P-type carriers in Ca2 Nb1 O6 Y1 in P2_1/c was studied in r2SCAN + spin-orbit coupling, where its peak relaxation-time-normalized power factor at 600 K equals 25 ×10¹⁰ W/(m K² s) and its peak relaxation-time-normalized power factor at 900 K equals 26 ×10¹⁰ W/(m K² s).

N-type carriers in Bi2 Ge2 Te5 in R3m was studied in r2SCAN + spin-orbit coupling (remark: The undoped crystal's own electrons and holes change the coefficient by 10 μV/K or more up to 10²⁰ per cm³ at 300 K, up to 10²⁰ at 600 K and up to 10²¹ at 900 K, and the second set's often at heavier doping and lower temperature too. Those values, of which some even have their sign reversed, hang on the overlap, and on giving electrons and holes the same relaxation time. r2SCAN can close a real gap. HSE06 gives these bands no gap), where its peak relaxation-time-normalized power factor at 300 K equals 12 ×10¹⁰ W/(m K² s), its peak relaxation-time-normalized power factor at 600 K equals 26 ×10¹⁰ W/(m K² s) and its peak relaxation-time-normalized power factor at 900 K equals 30 ×10¹⁰ W/(m K² s).

P-type carriers in 2H-LiNbS2 in P6_3/mmc was studied in HSE06 + spin-orbit coupling, where its peak relaxation-time-normalized power factor at 600 K equals 18 ×10¹⁰ W/(m K² s).

Within r2SCAN + spin-orbit coupling, p-type carriers in monoclinic BiScO3 is found to have a peak relaxation-time-normalized power factor at 300 K of 15 ×10¹⁰ W/(m K² s), a peak relaxation-time-normalized power factor at 600 K of 25 ×10¹⁰ W/(m K² s) and a peak relaxation-time-normalized power factor at 900 K of 28 ×10¹⁰ W/(m K² s).

Within HSE06 + spin-orbit coupling, n-type carriers in Ga1 In1 O5 Zn2 in P6_3/mmc is found to have a peak relaxation-time-normalized power factor at 600 K of 5.8 ×10¹⁰ W/(m K² s) and a peak relaxation-time-normalized power factor at 900 K of 10 ×10¹⁰ W/(m K² s).

Holes in SrBr2 in Pnma was studied in r2SCAN + spin-orbit coupling, where its peak relaxation-time-normalized power factor at 600 K equals 19 ×10¹⁰ W/(m K² s) and its peak relaxation-time-normalized power factor at 900 K equals 21 ×10¹⁰ W/(m K² s).

P-type carriers in Sb2 Sn2 Te5 in P-3m1 was studied in r2SCAN + spin-orbit coupling (remark: The undoped crystal's own electrons and holes change the coefficient by 10 μV/K or more up to 10¹⁹ per cm³ at 300 K, up to 10²⁰ at 600 K and up to 10²⁰ at 900 K, and the second set's often at heavier doping and lower temperature too. Those values hang on the overlap, and on giving electrons and holes the same relaxation time. r2SCAN can close a real gap), where its largest ratio of power factor to scattering time at 600 K with a thermopower of at least 100 μV/K in magnitude equals 24 ×10¹⁰ W/(m K² s).

Within r2SCAN + spin-orbit coupling, n-type carriers in Ba5 O11 Ta2 in C2/c is found to have a peak relaxation-time-normalized power factor at 300 K of 6.8 ×10¹⁰ W/(m K² s), a peak relaxation-time-normalized power factor at 600 K of 13 ×10¹⁰ W/(m K² s) and a peak relaxation-time-normalized power factor at 900 K of 19 ×10¹⁰ W/(m K² s).

Within r2SCAN + spin-orbit coupling, p-type carriers in ordered Mg0.2Zn0.8O in P3m1 is found to have a largest ratio of power factor to scattering time at 300 K with a thermopower of at least 100 μV/K in magnitude of 4.7 ×10¹⁰ W/(m K² s).

Within r2SCAN + spin-orbit coupling, electrons in BiSb3Te6 in R-3m (remark: The undoped crystal's own electrons and holes change the coefficient by 10 μV/K or more up to 10¹⁸ per cm³ at 300 K, up to 10¹⁹ at 600 K and up to 10²⁰ at 900 K, and the second set's often at heavier doping and lower temperature too. Those values, of which some even have their sign reversed, hang on the gap, and on giving electrons and holes the same relaxation time. r2SCAN usually makes a gap too narrow. HSE06 gives these bands a gap of 0.14 eV) is found to have a largest ratio of power factor to scattering time at 900 K with a thermopower of at least 100 μV/K in magnitude of 18 ×10¹⁰ W/(m K² s).

Within r2SCAN + spin-orbit coupling, p-type carriers in F6 Na2 Pt1 in P321 (remark: The holes are so heavy that they may hop rather than move in bands, which the calculation assumes) is found to have a peak relaxation-time-normalized power factor at 300 K of 0.14 ×10¹⁰ W/(m K² s), a peak relaxation-time-normalized power factor at 600 K of 0.075 ×10¹⁰ W/(m K² s) and a peak relaxation-time-normalized power factor at 900 K of 0.053 ×10¹⁰ W/(m K² s).

Within HSE06 + spin-orbit coupling, p-type carriers in CdC2H3PO3·H2O in Pmn2_1 is found to have a peak relaxation-time-normalized power factor at 300 K of 6.1 ×10¹⁰ W/(m K² s), a peak relaxation-time-normalized power factor at 600 K of 11 ×10¹⁰ W/(m K² s) and a peak relaxation-time-normalized power factor at 900 K of 16 ×10¹⁰ W/(m K² s).